compound & theory & remark & activation barrier from the adsorbed reactant [eV] \\
\hline
Mo(110): SiH2OC(CH3)(CHC(CH3)(O))* -> SiHOC(CH3)(CHC(CH3)(O))* + H* & r2SCAN+rVV10//rev-vdW-DF2 & the same calculation in rev-vdW-DF2 missed its lab check & 0.01 \\